Simulation summary

HSE06+D3(BJ) predicts that ScSnTe3 (No. 162) has a lowest optical phonon at the zone centre (negative if imaginary) of 42.44 cm⁻¹. PBEsol gives Cd2La2Sb2N (No. 139) a formation energy of -0.68 eV/atom. PBEsol predicts that ScZnNiIn (F-43m) (remark: without LO-TO splitting) has a highest zone-center phonon of 240 cm-1. r²SCAN-L gives V2Ir3 (No. 71) (pressurized to 12 GPa) a volume of 13.5 Å³/atom.